First-principles data

| compound | space group | case | functional | minimum optical phonon frequency ω_min at the Γ point (imaginary modes negative) [1/cm] |
|---|---|---|---|---|
| Pt3Hg | Pm-3m, No. 221 | - | GGA-PBEsol | 101.1 |
| GeSe | - | nanosheet, both in-plane lattice constants changed by +1.5% | GGA-PBE | 73.72 |
| ordered Sn0.5Ge0.5O2 | P21/c, No. 14 | +1.6% (001) biaxial strain, out-of-plane dimension fixed | PET-MAD-S 1.6 (machine-learned potential) | 69.78 |
| Ag2Pb3 | P-3m1, No. 164 | - | PET-OMat-S (machine-learned potential) | 43.26 |